{"compound": "hexagonal LiPbPd6", "space_group": "No. 194", "method": "r2SCAN", "volume per atom [Å^3/atom]": 15.8}
{"compound": "In3Se2S2", "space_group": "C2/m", "system": "neutral S vacancy, S-rich", "method": "r2SCAN", "formation energy E_f [eV]": 2.01}